DFT results

MgVO₃ (Cmcm, orthorhombic), +2.4% biaxial strain in the (100) plane by LDA → largest on-site spin moment 0.979 Bohr magnetons
HfMnO₄ (P2₁/c, monoclinic) by LMBJ → largest on-site spin moment 2.528 Bohr magnetons
NaFeClBr₃ (P1, triclinic) by HSE06 → largest on-site spin moment 3.951 Bohr magnetons
U2NiZnSn2 (P-6m2), +3% biaxial strain in the (0001) plane, other dimensions held by PBEsol (remark: doubtful: the result may have an error that comes from the set-up or the analysis) → largest on-site spin moment 2.065 Bohr magnetons
MnS6F2 (C2/m), -2.4% biaxial strain in the (010) plane by HSE06 → largest on-site spin moment 4.233 Bohr magnetons
Sm6TaO12 (R-3) by TM → largest on-site spin moment 4.826 Bohr magnetons
H4Pb2CuO4Cl2 (P4mm) by LC-ωPBE → largest on-site spin moment 0.740 Bohr magnetons, median optical transition energy E_med 15.81 eV
RbCeS₂ (R3̄m, rhombohedral), +6.75% shear strain between [11-20] and [0001] by mTASK → largest on-site spin moment 0.992 Bohr magnetons